With r2SCAN+rVV10, we obtain for SrMg2Bi2 (P-3m1) a K0 of 38 GPa.

Calculations on ScNi (Pm3̄m) with r2SCAN+rVV10 yield a K0 of 120 GPa.